hexagonal La2O3 [P-3m1], N on O's site next to a vacancy of O, charge 0, at a 4-fold site of O and a 6-fold site of O, Cs symmetry
functional: PBEsol at r2SCAN's lattice
mean distance from N to 3 La neighbours (for the defect's N): 2.343 Å